| Formula | Symmetry | Case | Method | Volume [Å^3/atom] |
|---|---|---|---|---|
| SnSi₅C₆ | Pm | (001)-plane biaxial strain: -0.75% | GFN1-xTB (tight binding) | 11.4 |